Calculated properties

Task: estimate the HSE06 on r2SCAN geometries result for an O atom (bonded to 1 In, 1 Ga and 1 Zn; 2.56 Å from the defect) at an O vacancy holding one H (charge -1; as H on metal; the missing O was bonded to 2 In, 1 Ga and 1 Zn; nearest metals Zn at 1.7 Å, Ga at 1.7 Å, In at 2.0 Å, In at 2.3 Å and Zn at 3.2 Å) in amorphous InGaZnO4 (cooled at 3 K/ps) (remark: such values missed their lab check; a learned potential made the glass; it may ionize in a larger cell; metals trap two of the electrons, and in HSE06 such forms are almost never as stable as charge +1).
Answer: quadrupole coupling C_Q of ¹⁷O 5.05 MHz